Simulation summary

Zr3PdAu2Zn3 intermetallic (P-62m) was studied in DFT (r2SCAN), where its N(E) within ~0.2 eV of E_F equals 0.547 states/eV per atom.
NiCu5Al6 intermetallic (Cmmm) was studied in MACE-MPA-0 (machine-learned potential), where its V/N equals 12.9 Å³/atom.
A (10-10) slab of titanium copper telluride (Ti6CuTe2) (P-62m) (6.1 Å film) was studied in HISS, where its vacuum work function equals 3.75 eV.
titanium oxide (TiO2) (Pnma) was studied in DFT (r2SCAN), where its unit-cell edge length a equals 5.900 angstrom, its b equals 3.734 angstrom, its c-axis lattice parameter equals 9.049 angstrom, its ρ equals 2.662 g/cc, its ⟨d_NN⟩ equals 1.831 angstrom and its separation of the closest pair of atoms equals 1.776 angstrom. When TiO2 (rutile, P42/mnm) is measured, the density is 4.2 g/cm³ (293 K).
Within HSE06+D3, GeS4Se4Sn3 (Pm) is found to have a V/N of 24.2 Å³/atom.
Within N12-SX, a B-on-Se substitution (B_Se) (site 1 of 2) in 2H epsilon-GaSe (1 in 16) (remark: doubtful) is found to have a total spin moment per cell of 1 Bohr magnetons.
Within DFT (r2SCAN), a (11-20) slab of PtAg2Cu3 intermetallic (R3m) (5.4 Å film) is found to have a vacuum work function of 4.44 eV.
Within vdW-DF, a neutral S vacancy (next to 2 Sn and 1 Ti) in HfTi2SnS8 (P2/m) (24-atom cell, from the pure elements) (remark: doubtful: it includes the strain energy of another functional's geometry) is found to have an E_form of 0.96 eV.